First-principles data

Calculations on the neutral fluorine self-interstitial (F<sub>i</sub>) in Sr<sub>5</sub>Pb<sub>3</sub>F (Fmmm, no. 69) (36-atom cell) with r²SCAN yield a largest displacement of a host atom of 0.367 Å.
Calculations on tellurium on the selenium site (Te<sub>Se</sub>) (site 1 of 3) in Cd<sub>2</sub>Hg<sub>2</sub>SSe<sub>3</sub> (Pm, no. 6) (1 in 12) with GGA-PBEsol yield a ΔE<sub>sub</sub> of 0.30 eV.